Computed values

| compound | space group | case | method | remark | substitution energy [eV] |
|---|---|---|---|---|---|
| thallium tin trichloride | R3c | point defect Se_{Cl}, 1-in-18 replacement | DFT-HSE06 | doubtful: it includes the strain energy of another functional's geometry | 2.2 |